Ge on Zn's site in zinc-blende ZnS in F-43m (net spin 0 μB at charge +2 and 1 μB at charge +1) was studied in r2SCAN (remark: such barriers missed their lab check, and real ones can be far lower), where its ΔEb for e⁻ capture (Marcus), initial charge state +2 equals 0.25 eV, its classical hole capture barrier at charge +1 from the configuration coordinate diagram equals 0.05 eV and its nonradiative hole capture barrier in the Marcus approximation, charge state +1 before capture equals 0.03 eV.
Within LDA, In/Ta co-substituted rutile TiO2 (1 In and 1 Ta per 16 f.u., each replacing one Ti) (lowest-energy config. found, stress = 0, SG Cm, ideal rutile axes, a ≤ b) (remark: not checked against measurements; the rutile cell can't hold a distortion that may lower it; functionals disagree on how polar it is; the cell is polar, so this may be a frozen ferroelectric's response; undoped rutile TiO2 comes out much too soft; includes local shifts around the defects) is found to have an ionic polarization P_ion (nominal charges) of 1.6 μC/cm².
In substituting for one Si atom at a depth of 2.3 Å in Mo/Si-terminated tetragonal MoSi2(110) was studied in r²SCAN+rVV10 on rescaled rev-vdW-DF2 geometries (remark: the same calculation in rev-vdW-DF2 missed its lab check on pure metals), where its substitutional incorporation energy (In source: gaseous InH3 minus 3/2 H2, Si sink: crystalline Si) equals 0.44 eV and its segregation energy relative to the equivalent site 4.5 Å below the surface (negative if this site is favored) equals 0.15 eV.
a single Mo adatom on Al(111) with 0.25 ML Sn substituted into the top layer was studied in transition-state theory on r²SCAN+rVV10 (remark: not checked against measurements; a lower route may have been missed; the adatom is metastable, as it's lower once it enters or rearranges the surface; the adatom is partly embedded, or the surface buckles under it; the added element's arrangement is assumed; the prefactor is assumed, and may be tenfold off), where its jump rate per path along the easiest diffusion direction at 25 °C equals 6.6e-10 s⁻¹, its jump rate per path along the easiest diffusion direction at 100 °C equals 2.2e-05 s⁻¹, its jump rate per path along the easiest diffusion direction at 250 °C equals 3.3 s⁻¹ and its jump rate per path along the easiest diffusion direction at 400 °C equals 2600 s⁻¹.
An O atom (bonded to 2 Ga and 1 Zn; 3.91 Å from the defect) at interstitial H (charge -1; as a hydroxyl; nearest metals Zn at 2.5 Å, In at 2.5 Å, Zn at 2.5 Å, In at 2.6 Å and Zn at 2.6 Å) in a-InGaZnO4 cooled at a rate of 3 × 10¹² K/s was studied in r2SCAN (remark: such values missed their lab check; a learned potential made the glass; it may ionize in a larger cell; metals trap two of the electrons, and in HSE06 such forms are almost never as stable as charge +1; includes a lasting rearrangement of the glass; the sign means little, as η is near 1), where its electric quadrupole coupling constant C_Q of the O-17 nucleus equals 4.88 MHz and its EFG asymmetry parameter η equals 0.94.
Within r2SCAN, a Zn atom (bonded to 4 O; 3.81 Å from the defect) (the higher in coupling of 2 such) at an O vacancy (charge 0; the missing O was bonded to 2 Ga and 1 Zn; nearest metals Ga at 1.4 Å, Ga at 1.7 Å, Zn at 2.1 Å, Ga at 3.5 Å and Ga at 3.8 Å) in amorphous gallium zinc oxide with an atomic Ga:Zn ratio of 2:1 (remark: such values missed their lab check; a learned potential made the glass) is found to have a QCC C_Q for Zn-67 of 46.5 MHz and an EFG asymmetry parameter η of 0.30.
Within r2SCAN, Si on In's site next to a vacancy of In in CuAu-I ordered InGaAs2 in P-4m2 (In and Ga in alternate (001) planes (the real alloy is mostly random), charge -1, Cs symmetry, local vibrational mode: the highest of 3) (remark: a nearby empty level may soften the modes too much) is found to have a harmonic vibrational frequency shift on substituting ³⁰Si for the defect's ²⁸Si of -10.1 cm^-1.
A C interstitial in Zn4SeS3 in P-43m (atomically ordered alloy) was studied in DD-RSH-CAM (remark: a lower state may be missing; a charge may not be stable; this method missed its lab check), where its charge-state transition level (−/2−) referenced to the VBM equals 3.52 eV and its charge-state transition level (−/2−) under the CBM equals 0.18 eV.
indium at the coincidence-lattice interface of molybdenum (110) with the titanium-terminated (111) face of TiN (Γ = 1/0.98 atoms/nm², 14:13 interface supercell, twisted by 0.8°, TiN lattice strained 0.2% and -2.7%) was studied in r2SCAN (remark: not checked against measurements; an idealized interface, with no sites tried inside the TiN), where its E_seg,FS (solute, bulk Mo substitutional site to Mo fracture surface, negative if bound) equals -2.19 eV.
A pair made of a vacancy on the N sublattice and an O substitutional on N in hexagonal GaN (charge +1, spin 1/2, about Cs symmetry, nucleus: N with 4 Ga at 1.93 to 1.97 Å, 3.61 Å from the atom with the most spin, mean of 2 alike) was studied in HSE06, where its ¹⁴N isotropic hyperfine coupling constant equals 13.0 MHz, its ¹⁴N dipolar HFCC A_dip (A∥ = A_iso + 2A_dip) equals 1.10 MHz, its ¹⁴N nuclear quadrupole coupling constant equals -0.45 MHz, its EFG asymmetry parameter η equals 0.42, its spin density integrated over the atom's Voronoi cell equals 0.025 electrons and its atomic s spin population ρs (PAW sphere) equals 0.004 electrons.
Within r²SCAN+rVV10, an antipolar o-ZrO2 (211) film (Pbca, freestanding, 5 cation layers thick) (indices for (a, b, c) = (10.1, 5.3, 5.1) Å, substitutional NH on O sites, 4 per 91 Å² on each side) (remark: not checked against measurements) is found to have a σ_surf along the 7.32 Å cell vector (tension-positive convention) of 3.21 N/m, a surface stress perpendicular to the 7.32 Å cell edge (tensile positive) of 2.63 N/m and an absolute shear surface stress along the 7.32 Å lattice vector of 0.10 N/m.
Within RPBE ΔSCF on r²SCAN+rVV10 geometries, a C atom (in C4FeO4; bonded to O and Fe; one of 2 alike) of reacted Fe(CO)5 (split into C4FeO4 (on Cu) and CO (on Cu)) on bare Cu(111) surface (adsorbate coverage of 1.14 per nm²) (remark: not checked against measurements; other products may be lower) is found to have a core-level C 1s binding-energy shift (relative to C bonded to O and Fe in gaseous Fe(CO)5, a mean over 5 such atoms, after adding the adsorbate-free surface's work function) of -3.13 eV.
Within HSE06 ΔSCF on r²SCAN+rVV10 geometries, a surface O atom (bonded to 2 H and Hf; donating an H bond to O; 0.1 Å below the adsorbate-free surface's top heavy atom) beside reacted SiI4 (split into I3Si (on O) and I (on Hf)) on amorphous HfO2 surface with OH at an areal density of 6.7 nm⁻² (adsorbate coverage of 0.84 per nm²) (remark: its lab check passed, but had no case like this; one small patch, and a learned potential made the glass; other products may be lower) is found to have an EB(O 1s) (adsorbate-free surface E_vac = 0, calibrated to one experimental line) of 538.54 eV and a XPS chemical shift of O 1s from the substrate component of 4.19 eV.
An O atom (neighbours In at 2.01 Å (which has 6 O), In at 2.10 Å (5 O), In at 2.14 Å (6 O)) in amorphous In2O3 (defect-free, quenched sample 5, 1 eV broadening, energy scale calibrated to ZnO's measured peak) was studied in LAK with a full core hole on r²SCAN geometries (remark: such values missed their lab check; a learned potential made the glass), where its O K-edge XANES onset energy at σ = 0.25 Mb equals 531.43 eV, its O K-edge XAS centroid (528–548 eV) equals 538.15 eV, its oxygen K-edge absorption peak energy (1st of 2 peaks) equals 533.7 eV and its energy of the 2nd of 2 peaks in the O K-edge XANES equals 536.0 eV.
Within r²SCAN on HSE06 geometries, a Sr substitutional on Ga in beta-Ga2O3 (charge 0, spin 1/2, on the Ga site with 6 O at a mean 2.00 Å, about C1 symmetry, nucleus: Ga with 6 O at 1.93 to 2.08 Å, 3.25 Å from the atom with the most spin) (remark: a lower, rearranged state exists) is found to have a nuclear quadrupole coupling constant (NQCC) of gallium-69 of 9.10 MHz and a spin density integrated over the atom's Voronoi cell of -0.003 electrons.
Within r2SCAN, selenium at the coincidence-lattice interface of copper (111) with the nitrogen-terminated (111) face of TiN (substitution at the most compressed Cu site, coverage one solute per 0.66 nm², 4 and 3 surface cells matched, relative rotation 30°, TiN strained -2.4% and -2.4%) (remark: not checked against measurements; an idealized interface, with no sites tried inside the TiN) is found to have a segregation energy ΔE_seg from a bulk Cu substitutional site (negative if bound) of 0.21 eV.
NH-precovered Ru(0001) (7.9 NH per nm²) with adsorbed Ru(CO)4 (simulation cell of 1.02 nm² in the surface plane) was studied in rev-vdW-DF2 (remark: a ligand is bound by another atom than usual; the layer rearranges into a higher form than its reference, and a lower one may exist), where its Bader charge on the adsorbate (net) equals -1.54 e, its adsorption-induced work function change equals 1.37 eV and its ω_max of the adsorbate (harmonic) equals 1938 cm^-1.
Within LAK on r²SCAN geometries, an O atom (bonded to 1 Ga and 2 Zn; 3.78 Å from the defect) at an O vacancy with one H 2.8 Å away (charge -1; as H on metal; the missing O was bonded to 3 Ga; the metals nearest to the vacant site are Ga at 1.5 Å, Ga at 1.6 Å, Ga at 2.3 Å, Ga at 2.9 Å and Ga at 3.1 Å) in amorphous Ga-Zn oxide (Ga:Zn = 5:1) (remark: such values missed their lab check; a learned potential made the glass; metals trap two of the electrons) is found to have an electric quadrupole coupling constant C_Q of the O-17 nucleus of 4.64 MHz.
Within ωB97X-D3(BJ), the protonolysis reaction TaBr5(g) + H2O2(g) → Ta(OOH)Br4(g) + HBr(g) is found to have an entropy of reaction at 298 K and 1 bar of -14.4 J/(mol K) and a zero-point energy correction to the reaction enthalpy of -7.4 kJ/mol.
Within transition-state theory on rev-vdW-DF2//r²SCAN+rVV10, the etch step (*Ge)SiH(OH)2 + HF(g) → *GeH + SiHF(OH)2(g) (HF breaking the last Si-Ge back bond) on Ge(111):H (1 H per top Ge) (periodic slab with a lateral area of 1.25 nm²) (remark: r2SCAN+rVV10 missed its lab check on barriers) is found to have a log10 of the forward rate per vacant site (s⁻¹) from the gas at a reactant partial pressure of 1 Torr and 25 °C of -11.9, a log10 of the forward rate per vacant site (s⁻¹) from the gas at a reactant partial pressure of 1 Torr and 250 °C of -5.7, a log10 of the forward rate per vacant site (s⁻¹) from the gas at a reactant partial pressure of 1 Torr and 600 °C of -2.3, a log10 of the rate constant in s⁻¹ for reaction from the adsorbed state at 25 °C of -8.3, a log10 of the rate constant in s⁻¹ for reaction from the adsorbed state at 250 °C of 0.7 and a log10 of the rate constant in s⁻¹ for reaction from the adsorbed state at 600 °C of 5.5.
Within HSE06 on r²SCAN geometries, an O atom (bonded to 3 In and 1 Zn; 3.61 Å from the defect) at an O vacancy (charge 0; the missing O was bonded to 3 In; nearest metals In at 1.3 Å, In at 1.7 Å, In at 3.4 Å, Zn at 3.5 Å and In at 3.5 Å) in amorphous indium zinc oxide with an atomic In:Zn ratio of 2:1 (remark: such values missed their lab check; a learned potential made the glass; the structure isn't a minimum in HSE06; it may ionize in a larger cell; includes a lasting rearrangement of the glass) is found to have an electric quadrupole coupling constant C_Q of the O-17 nucleus of -2.62 MHz.
Within transition-state theory on rev-vdW-DF2//r²SCAN+rVV10, the ligand transfer F* + HBr → Br* + HF, which hands Br to a top La atom (originally bonded to 9 F) on LaF3(0001) (1.33 nm² cell) (remark: r2SCAN+rVV10 missed its lab check on barriers; a lower path may exist; the products lie above the transition state) is found to have a base-10 logarithm of the forward rate per unoccupied site in s⁻¹, from the gas at 1 Torr, 250 °C of 4.3, a base-10 logarithm of the forward rate per unoccupied site in s⁻¹, from the gas at 1 Torr, 350 °C of 4.0, a log10 of the rate constant (s⁻¹) from the adsorbed state at 150 °C of 10.3, a log10 of the rate constant (s⁻¹) from the adsorbed state at 250 °C of 10.6 and a log10 of the rate constant (s⁻¹) from the adsorbed state at 350 °C of 10.9.
Within r2SCAN, an In atom (bonded to 6 O at 2.07 to 2.29 Å) (the higher in coupling of 2 such) in non-crystalline In–Ga–Zn oxide with [In]:[Ga]:[Zn] = 3:2:1 (quenched sample no. 5, free of defects) (remark: such values missed their lab check, which had only other elements; a learned potential made the glass) is found to have a QCC C_Q for In-115 of -222 MHz and an EFG asymmetry parameter η of 0.23.
A neutral Te atom on Si's site in clean Si(001)-2×1, strained by −1.5% in its plane (2.29 nm² cell) was studied in r²SCAN+rVV10, where its mean Te–host bond length d_avg at a site in the second atomic layer equals 2.63 angstrom, its mean Te–host bond length in the third atomic layer (between the dimer rows) equals 2.66 angstrom, its mean bond length ⟨d(Te–host)⟩ for Te at a site in the 6th atomic layer equals 2.61 angstrom and its mean tellurium–host bond length in the ninth atomic layer equals 2.62 angstrom.